With HSE, we obtain for Si₂Se [Cmcm, no. 63] a calculated minimum direct band gap of 0.51 eV.